DFT results

Formula	Space group	Case	Theory	Workfunction [eV]
Sc$_{5}$Ge$_{3}$	P6$_{3}$/mcm	(10$\bar{1}$2)-oriented surface	DFT (r2SCAN)	3.72
Pt$_{6}$Cu$_{5}$Ge	Cmmm	(001)-oriented surface	DFT (r2SCAN)	4.63